The recoil ejection of Ni from the surface of bare Ni(110) (kick along the outward normal to the Ni atom, which has 7 Ni-Ni bonds to the surface and is outermost, 0.68 nm² cell at 0 K, one trajectory after a recoil of 5.728 eV) was studied in r2SCAN molecular dynamics, where its normal component of the Ni kinetic energy after 13.68 fs equals 4.88 eV, its normal component of the Ni kinetic energy after 25.4 fs equals 3.90 eV, its normal component of the Ni kinetic energy after 41.56 fs equals 2.78 eV, its normal component of the Ni kinetic energy after 60.96 fs equals 1.87 eV, its normal component of the Ni kinetic energy after 80.51 fs equals 1.29 eV and its normal component of the Ni kinetic energy after 109.64 fs equals 0.79 eV.